First-principles data

Q: What does HSE06-D3(BJ)//r2SCAN+rVV10 give for the reaction O-H* + Si2Cl6 → O-Si(SiCl3)Cl2* + HCl (first ligand exchange; SiCl3 = trichlorosilyl) on Ge(100)-(2×1), with one OH and one H on each dimer, and every OH on the same side of the row (1.28 nm² cell) (remark: r2SCAN+rVV10 missed its lab check on barriers; a barrierless path may exist; a lower path may exist)?
A: The activation barrier (from the adsorbed state) is 0.33 eV, the transition-state energy (relative to the separated reactants) is -0.54 eV, the reverse barrier (from the adsorbed products) is 0.56 eV and the overall barrier (largest rise from any state to a later one, desorption included) is 0.33 eV.

Q: What does rev-vdW-DF2//r2SCAN+rVV10 give for the ligand transfer F* + SiCl2(CH3)2 → Cl* + SiFCl(CH3)2, which hands Cl to a top Ca atom (originally bonded to 7 F) on CaF2 (111) surface (1.52 nm² surface cell) (remark: r2SCAN+rVV10 missed its lab check on barriers; a lower path may exist)?
A: The activation barrier (from the adsorbed state) is 0.55 eV, the transition-state energy (relative to the separated reactants) is 0.20 eV, the reverse barrier (from an intermediate) is 1.19 eV and the overall barrier (largest rise from any state to a later one, desorption included) is 0.55 eV.

Task: estimate the HSE06-D3(BJ)//r2SCAN+rVV10 result for the reaction O-H* + Ni(iPr-amd)2 → O-Ni(iPr-amd)* + HiPr-amd (first ligand exchange; iPr-amd = N,N'-diisopropylacetamidinato) on silanol-terminated SiO2(101) in the α-cristobalite structure, α_OH = 4.9 OH/nm² (single silanols only) (1.63 nm² surface cell) (remark: r2SCAN+rVV10 missed its lab check on barriers; a spin crossing wasn't calculated; the path was followed in a higher electronic state; the saddle covers only part of the step).
Answer: activation barrier (from the adsorbed state) 0.63 eV, transition-state energy (relative to the separated reactants) -0.75 eV, reverse barrier (from the adsorbed products) 0.96 eV and overall barrier (largest rise from any state to a later one, desorption included) 1.25 eV

Task: estimate the rev-vdW-DF2//r2SCAN+rVV10 result for the etch step (*N)2(*NH)SiCl + HF(g) + H2O(g) → (*N)2SiClF + *NH2 + H2O(g) (HF breaking the Si-N back bond (to *NH), with H2O as the proton's relay) on β-Si3N4(0001) with 6.0 Cl and 6.0 NH per nm² (1.50 nm² cell) (remark: r2SCAN+rVV10 missed its lab check on barriers; a lower path may exist; the path runs on past a lower adduct).
Answer: activation barrier (from the adsorbed state) 2.12 eV, transition-state energy (relative to the separated reactants) 1.45 eV and reverse barrier (from an intermediate) 1.18 eV

Q: What does HSE06-D3(BJ)//r2SCAN+rVV10 give for the reaction I* + H* → HI(g) (recombinative desorption) at two neighbouring top atoms (Ge-I and Ge-H) on hydrogen-passivated silicon (111) surface outside the reaction site (1.15 nm² surface cell) (remark: r2SCAN+rVV10 missed its lab check on barriers; no saddle was found)?
A: The activation barrier is 2.95 eV.

Q: What does RPBE//r2SCAN+rVV10 give for the reaction SiH2(NEt2)2 → SiH2(NEt2)* + NEt2* (dissociative adsorption) on bare α-Al2O3(0001) (1.37 nm² cell) (remark: r2SCAN+rVV10 missed its lab check on barriers; the saddle may be that of another motion)?
A: The activation barrier (from the adsorbed state) is 1.31 eV, the transition-state energy (relative to the separated reactants) is 0.20 eV and the reverse barrier is 0.10 eV.

Task: estimate the ωB97M-V//r2SCAN+rVV10 result for the ligand transfer F* + AlCl(CH3)2 → CH3* + AlFCl(CH3), which hands CH3 to a top Sc atom (originally bonded to 5 F; already with 2 CH3 in place of as many F) on fivefold site of ScF3(100) (1.62 nm² surface cell) (remark: r2SCAN+rVV10 missed its lab check on barriers; a lower path may exist).
Answer: activation barrier (from the adsorbed state) 2.74 eV and transition-state energy (relative to the separated reactants) 0.28 eV

Q: What does r2SCAN+rVV10 give for the reaction Si-O + HBr → Si-Br + H-O of one molecule with one Si-O bond in Si4O5N2 with an amorphous structure (bond with the minimum transition-state energy among those sampled) (remark: barely checked against measurements; a learned potential made the glass; probably about 0.2 eV too low, to judge by coupled cluster on molecules)?
A: The activation barrier (from the molecule's lowest state beside the bond) is 0.35 eV.

Task: estimate the rev-vdW-DF2//r2SCAN+rVV10 result for the reaction SiH3* → SiH2* + H* (further dissociation; following SiH3(NiPr2) → SiH3* + NiPr2*; the grafted Si is bonded to one O of the surface) on adsorbate-free (10-10) surface of wurtzite-type ZnO (1.34 nm² surface cell) (remark: not checked against measurements).
Answer: activation barrier 0.38 eV and reverse barrier 0.63 eV

Q: What does r2SCAN+rVV10 give for the etch step (*Si)SiCl3 → *SiCl + SiCl2(g) (SiCl2 leaving; once the site has reacted with 2 HCl) on Si(110), with one H on each top Si atom (1.25 nm² cell) (remark: this method missed its lab check on barriers; a higher saddle may lie on the way; a lower path may exist; other bonds change too)?
A: The activation barrier is 0.92 eV.

Task: estimate the HSE06-D3(BJ)//r2SCAN+rVV10 result for the reaction Ga(CH3)2* → GaCH3* + CH3* (decomposition of an adsorbed fragment; the group's CH3 moves to a surface In atom that is bonded to its site, and its Ga atom bonds to a surface As atom that is two bonds from its site) at two bonded surface atoms (In-CH3 and As-Ga(CH3)2) on otherwise clean InAs(110) (1.57 nm² cell) (remark: r2SCAN+rVV10 missed its lab check on barriers).
Answer: activation barrier 1.07 eV and reverse barrier 0.46 eV

Task: estimate the r2SCAN on r2SCAN+rVV10 geometries result for the reaction Hf-O + CH3OH → Hf-OCH3 + H-O of one molecule with one Hf-O bond in HfSiO4 with an amorphous structure (for a single typical 2.19 Å bond, target Hf 7-fold coordinated by O, leaving O attached to 1 Si and 2 Hf at 87° and 136° to the bond) (remark: barely checked against measurements; a learned potential made the glass; other bonds change too; probably about 0.2 eV too low, to judge by coupled cluster on molecules; the search is unsure in glasses with a metal; includes the molecule's move from another atom, where it may react more easily; the attacked bond doesn't fully break).
Answer: activation barrier (from the molecule's lowest state beside the bond) 2.99 eV

Task: estimate the rev-vdW-DF2//r2SCAN+rVV10 result for the ligand transfer F* + AlH(CH3)2 → H* + AlF(CH3)2, which hands H to a top Zr atom (originally bonded to 6 F) on (-111) surface of β-ZrF4 (1.80 nm² surface cell) (remark: r2SCAN+rVV10 missed its lab check on barriers; a higher saddle may lie on the way; a lower path may exist).
Answer: activation barrier (from the adsorbed state) 0.57 eV, transition-state energy (relative to the separated reactants) -0.73 eV, reverse barrier (from the adsorbed products) 0.17 eV and overall barrier (largest rise from any state to a later one, desorption included) 1.86 eV

Q: What does r2SCAN+rVV10 give for the reaction CCTBA → CO* + C11H10Co2O5* (dissociative adsorption) on clean (111) surface of Al (1.10 nm² surface cell) (remark: this method missed its lab check on barriers; a more strongly bound state lies off this path)?
A: The activation barrier (from the adsorbed state) is 0.63 eV and the overall barrier (largest rise from any state to a later one) is 0.63 eV.

Q: What does HSE06-D3(BJ)//r2SCAN+rVV10 give for the ligand transfer F* + HBr → Br* + HF, which hands Br to a top Hf atom (originally bonded to 6 F) on amorphous-state HfF4 (1.39 nm² surface cell) (remark: r2SCAN+rVV10 missed its lab check on barriers; one site of one small amorphous model)?
A: The activation barrier (from the adsorbed state) is 0.42 eV, the transition-state energy (relative to the separated reactants) is -0.06 eV, the reverse barrier (from the adsorbed products) is 0.31 eV and the overall barrier (largest rise from any state to a later one, desorption included) is 0.53 eV.